| Crystal | Case | Functional | Remark | Result |
|---|---|---|---|---|
| initially bare amorphous HfO$_2$, then with 0.8 HCl per nm² added | recoil ejection of HfCl from the surface, single trajectory, recoil energy 25.37 eV, whole HfCl group kicked along the outward surface normal, 5 Hf–O bonds to the surface, group's Hf atom 2.21 Å below the topmost atom, 1.19 nm² cell, 0 K | r2SCAN molecular dynamics | may be off, as the trajectory didn't conserve energy well; a learned potential made the glass | potential energy gain after 244.3 fs 16.24 eV; potential energy gain after 283.3 fs 16.20 eV; potential energy gain after 322.3 fs 17.34 eV; potential energy gain after 378.46 fs 18.14 eV |
| β-Si$_3$N$_4$(0001), bare and reconstructed | one impact of a neutral 25 eV Ar atom, impinging along the normal, 0.1 Å off the middle of the widest gap between top atoms, lateral distances 0.24 Å to N sitting 1.7 Å below the top and 1.54 Å to Si sitting 1.9 Å below the top, 0 K slab, depths referenced to the host's top atom (positive below, negative above) | r2SCAN molecular dynamics | one trajectory, not a mean | potential energy gain after 243.5 fs 4.64 eV |
| bare TiN(100) | one impact of a neutral 35 eV Ar atom, incident along the normal, aimed at a point 0.1 Å from the highest Ti atom, on a line that passes 0.10 Å from Ti 0.2 Å below the top and 0.10 Å from N 2.2 Å below the top, slab at 0 K, depths below the host's highest atom, negative above it | r2SCAN molecular dynamics | one trajectory, not a mean | potential energy gain after 1 fs -0.03 eV; potential energy gain after 6 fs -0.05 eV; potential energy gain after 11 fs -0.02 eV; potential energy gain after 16 fs 0.69 eV; potential energy gain after 21.2 fs 8.74 eV; potential energy gain after 25.1 fs 21.49 eV |
| initially bare Al(111), then modified (added F: 4.8 per nm²) | recoil ejection of AlF from the surface, kick along the outward normal to the group AlF as a whole, which has 3 Al-F bonds to the surface and whose Al lies 1.63 Å below the highest atom, 0.83 nm² cell at 0 K, one trajectory after a recoil of 9.877 eV | r2SCAN molecular dynamics | - | potential energy gain after 8.36 fs 1.79 eV; potential energy gain after 19.22 fs 4.75 eV; potential energy gain after 31.78 fs 6.76 eV; potential energy gain after 54.12 fs 5.09 eV; potential energy gain after 79.72 fs 6.01 eV |
| H-terminated Si(111) (one H per surface Si) after addition of 5.2 HCl per nm² | recoil ejection of H from the surface, 1.15 nm² slab at 0 K, H launched at 4.203 eV along the outward normal from 2.27 Å below the top atom, 1 bond to substrate Si, single run | r2SCAN molecular dynamics | - | potential energy gain after 39.58 fs 3.78 eV; potential energy gain after 48.86 fs 3.73 eV |
| a-SiO$_2$ bearing 4.1 Si–CH$_3$ groups per nm² | one impact of a neutral 15 eV Ar atom, 0° incidence, aimed 0.1 Å from the midpoint of the widest opening between the uppermost atoms, line of flight 1.83 Å from an O atom lying 1.7 Å beneath the top and 1.53 Å from another O atom lying 2.5 Å beneath the top, T$_{slab}$ = 0 K, depths below the topmost host atom (negative above) | r2SCAN molecular dynamics | the total energy wasn't well conserved; one trajectory, not a mean; a learned potential made the glass | potential energy gain after 433.3 fs 2.81 eV |
| bare W(110) slab | one impact of a neutral 25 eV Ne atom, incidence: normal, aim offset: 0.1 Å from the highest W, impact parameters: 0.10 Å (W, top) and 1.48 Å (W, 2.1 Å below top), slab: 0 K, depth origin: highest host atom (negative = above) | r2SCAN molecular dynamics | one trajectory, not a mean | potential energy gain after 27.3 fs 0.95 eV; potential energy gain after 32.4 fs 1.09 eV; potential energy gain after 37.4 fs 1.96 eV; potential energy gain after 81.2 fs 4.34 eV; potential energy gain after 123.2 fs 5.10 eV |
| reconstructed variant of F-bearing amorphous Al$_2$O$_3$ | one impact of a neutral 15 eV Ar atom, θ = 0°, impact point 0.1 Å from the uppermost Al atom, impact parameter 0.84 Å to an F at +1.3 Å and 0.10 Å to an Al at 0 Å relative to the top, T$_s$ = 0 K, depth positive below the highest host atom, negative above | r2SCAN molecular dynamics | one trajectory, not a mean; a learned potential made the glass | potential energy gain after 53.5 fs 6.30 eV; potential energy gain after 85.4 fs 7.65 eV; potential energy gain after 121.3 fs 8.72 eV; potential energy gain after 151.6 fs 7.87 eV; potential energy gain after 183.2 fs 7.44 eV; potential energy gain after 225.2 fs 6.41 eV |
| one-layer-thick 2D WSe$_2$ | one impact of a neutral 50 eV Ar atom, normal incidence, on a line 1.12 Å from Se at the top and 1.16 Å from W 1.7 Å below the top, slab at 0 K, depth measured down from the highest host atom, negative above it | r2SCAN molecular dynamics | one trajectory, not a mean | potential energy gain after 23.7 fs 20.21 eV; potential energy gain after 30.3 fs 23.29 eV; potential energy gain after 90.8 fs 27.12 eV; potential energy gain after 173.2 fs 30.46 eV; potential energy gain after 243.8 fs 30.25 eV; potential energy gain after 300.1 fs 28.85 eV |
| slab of Si$_{0.5}$Ge$_{0.5}$(100)-(2×1) with one Cl at each end of every surface dimer | one impact of a neutral 15 eV Ar atom, 0° incidence, line of flight 0.53 Å from Cl located 2.0 Å above the top and 1.22 Å from Ge located at the top, surface temperature 0 K, depths relative to the host's highest atom, below positive | r2SCAN molecular dynamics | one trajectory, not a mean | potential energy gain after 194.8 fs 8.06 eV; potential energy gain after 320.8 fs 6.69 eV |
| initially clean Mo(110) with 1.2 Cl atoms added per nm² | recoil ejection of MoCl from the surface, recoil of 9.083 eV along the outward normal given to the entire MoCl group with the ligands it shares with neighbours, 10 Mo–Mo and 2 Cl–Mo surface bonds, Mo 1.92 Å beneath the top atom, cell area 0.84 nm², 0 K, one trajectory | r2SCAN molecular dynamics | - | potential energy gain after 155.69 fs 7.43 eV; potential energy gain after 204.81 fs 7.74 eV; potential energy gain after 276.26 fs 8.16 eV |
| free-standing single-layer graphene | one impact of a neutral 50 eV Ar atom, θ$_i$ = 75° from the normal, impact parameters b$_1$ = 1.77 Å and b$_2$ = 1.39 Å (both top-layer C), T$_s$ = 0 K, depth = 0 at the topmost host atom, negative above | r2SCAN molecular dynamics | one trajectory, not a mean | potential energy gain after 25.9 fs 0.61 eV; potential energy gain after 30.1 fs 0.91 eV; potential energy gain after 50.7 fs 3.13 eV; potential energy gain after 69.2 fs 2.73 eV; potential energy gain after 91.2 fs 1.83 eV; potential energy gain after 113.1 fs 1.92 eV |
| surface of amorphous InGaZnO$_4$, initially bare, where 7.7 O per nm² are each replaced by 2 F | recoil ejection of ZnF from the surface, kick along the outward normal to the group ZnF as a whole with ligands that it shared with its neighbours, which has 1 Zn-O, 3 Zn-F and 1 F-Ga bonds to the surface and whose Zn lies 1.01 Å below the highest atom, 1.16 nm² cell at 0 K, one trajectory after a recoil of 7.113 eV | r2SCAN molecular dynamics | may be off, as the trajectory didn't conserve energy well; a learned potential made the glass | potential energy gain after 147.83 fs 4.08 eV; potential energy gain after 188.89 fs 5.12 eV; potential energy gain after 227.89 fs 5.09 eV |